At the r²SCAN level, the (0 0 1) facet of TmVO3 (space group No. 62) shows a specific surface energy of 1.76 J/m2.
According to HSE06, HoBiS3 (space group No. 161) has a κL along a at 300 K (HSE06, BTE) of 1.48 W/(m K), a lattice thermal conductivity κb at 300 K from HSE06 BTE calculations of 1.48 W/(m K), a c-axis κl at T = 300 K obtained by solving the BTE at the HSE06 level of 1.67 W/(m K), a Λ at κ_cum/κL = 0.5 (HSE06 phonon BTE, 300 K) of 11.7 nm, an isotropic average of κl at 300 K in the absence of isotopic disorder (HSE06 Boltzmann transport calculation) of 1.54 W/(m K) and a relative contribution of four-phonon processes to the scattering of heat-carrying modes at 300 K, from the Boltzmann transport equation with HSE06 of 13.8 %.
According to HSEsol, silver orthosilicate (space group No. 86) has a total magnetic moment per atom of 0.00 Bohr magnetons per atom.
At the HSE06 level, Mg2GaPN4 (space group No. 31) shows a computed bandgap of 4.09 eV.
According to r²SCAN, the (1 1 0) facet of Sc3TiPd4 (space group No. 123) has a vacuum work function of 3.64 eV.
According to r2SCAN+U, Fe2Al4O9 (space group No. 165) has a bulk modulus K of 242 GPa.
According to Boltzmann equation in r2SCAN, perovskite LuGaO3 (temperature: 300) has an average lattice thermal conductivity at 300 K (r2SCAN) of 6.4 W/(m K), a smallest principal value of the lattice thermal conductivity tensor at 300 K from the Boltzmann transport equation with r²SCAN of 6.22 W/(m K), a ratio of κL in the most conductive direction to that in the least conductive at 300 K (Boltzmann transport, r²SCAN) of 1.08, an average relative linewidth ⟨Γ/ω⟩ at 300 K from the r2SCAN phonon Boltzmann equation of 2.30 % and a coherence fraction κC/(κP + κC) at 300 K from r2SCAN BTE calculations of 8.03 %.
According to a photodiode's simulation (drift-diffusion, with HSE06's gap and carriers and r2SCAN's spectrum), AgCuHgSiS4 (space group I-4) has a photodetector bandwidth of 4.25 GHz, a product of 3 dB bandwidth and QE of 1.99 GHz and a saturation current density J_sat of 2132.0 A/cm².